First-principles data

With r²SCAN, we obtain for Au1 Cs3 P1 Rb2 Sb1 [#160] a harmonic average of the effective mass of holes over crystal directions of 1.040 m_e.

With GGA-PBEsol, we obtain for F3 Mn1 Tl1 [#221] (uniaxial [001] strain of -2%) (remark: doubtful) a harmonic average of the effective mass of holes over crystal directions of 2.752 m_e.

Calculations on ordered Mg0.2Zn0.8S0.8Te0.2 [#119] with r²SCAN yield a harmonic average of the effective mass of holes over crystal directions of 0.490 m_e.

With rev-vdW-DF2, we obtain for B2 Cd1 F2 O3 [#157] a harmonic average of the effective mass of holes over crystal directions of 1.878 m_e.

With r²SCAN, we obtain for Cd2Mg4S5Se [P3m1] (+4.5% shear strain between [11-20] and [0001]) a harmonic average of the effective mass of holes over crystal directions of 0.507 m_e, an E_strain of 2.522 meV atom⁻¹ and a shear stress of 0.741 GPa.

With GGA-PBEsol, we obtain for ordered PbZr0.5Ti0.5O3 [#25] (-0.75% equibiaxial strain in (001)) (remark: doubtful) a harmonic average of the effective mass of holes over crystal directions of 0.506 m_e.

Calculations on Cu1 F1 Se1 Sr1 [#129] with r2SCAN+D3(BJ) yield a harmonic average of the effective mass of holes over crystal directions of 0.762 m_e.

Calculations on Ag1 Bi1 Br6 Cs2 [#225] with LDA yield a harmonic average of the effective mass of holes over crystal directions of 0.341 m_e.

Calculations on S1 Sb2 Sr4 [#139] with GGA-PBEsol yield a harmonic average of the effective mass of holes over crystal directions of 0.282 m_e, a polycrystalline shear modulus in the Voigt-Reuss-Hill approximation of 19.07 GPa, an isotropic Young's modulus in the Voigt–Reuss–Hill (VRH) scheme of 48.69 GPa, a polycrystalline Poisson's ratio ν (Hill average) of 0.276 and a longitudinal sound speed in the polycrystalline material of 3.857 km/s.

With r2SCAN+SOC, we obtain for Ag3 Te4 V1 [#215] a harmonic average of the effective mass of holes over crystal directions of 0.452 m_e.

With rVV10, we obtain for C2N4O4S3 [C2/c] (at 1.5 GPa) a harmonic average of the effective mass of holes over crystal directions of 2.727 m_e.

Calculations on C6H10O6 [#5] (pressure: 6 GPa) with r2SCAN+D3(BJ) yield a harmonic average of the effective mass of holes over crystal directions of 1.868 m_e.

Calculations on Mg3 N2 [#164] (-1.5% equibiaxial strain in (11-20)) with r²SCAN yield a harmonic average of the effective mass of holes over crystal directions of 0.492 m_e, an E_strain of 3.506 meV atom⁻¹ and a mean in-plane stress σ∥ (positive = tensile) of -3.328 GPa.

With mBEEF, we obtain for La1 N2 O1 Ta1 [#69] a harmonic average of the effective mass of holes over crystal directions of 0.304 m_e.

With r²SCAN, we obtain for Ag1 Ga1 S2 [#160] (at the lattice parameters of AgAlS2) a harmonic average of the effective mass of holes over crystal directions of 0.592 m_e and a median energy of optical transitions of 5.307 eV.

As measured, unstrained TiO2 (anatase, I41/amd) has a hole mass of 0.8 m_e (298 K). Calculations on brookite (TiO2) (+1.5% (001) biaxial strain, out-of-plane dimension fixed) with r²SCAN yield a harmonic average of the effective mass of holes over crystal directions of 1.579 m_e, an E_strain of 6.636 meV atom⁻¹ and a mean in-plane stress σ∥ (positive = tensile) of 6.950 GPa.